We ran r2SCAN on Ba2ScIrO6 [Fm-3m, No. 225] and found that its volume is 13.5 Å³ per atom.